crystal, case, theory, remark, (0/-1) charge transition level above the VBM of amorphous La2O3 [eV]
interstitial-type O defect near the boundary of non-crystalline La2O3 on non-crystalline SiO2, "4.8 Å into the amorphous SiO2 from interface 2, bonded to 1 O + 1 Si at charge 0, bonded to 2 Si at charge -2", TASK, one site in one model; a metastable level in HSE06; the same calculation in HSE06 missed its lab check, 0.97